We ran DFT (PBEsol) on ordered Cd0.5Zn0.5Sn0.25Ge0.75O3 [R3, #146] and found that its hole conductivity effective mass (directional harmonic mean) is 3.106 m_e and its ΔH_mix relative to CdZnSn2O6 (R3) and CdZnGe2O6 (R3) is 12.13 meV per atom.

We ran DFT (PBEsol) on NiCo3Si4 [R3, #146] and found that its density of states within about 0.4 eV of the Fermi energy is 0.348 states/eV per atom.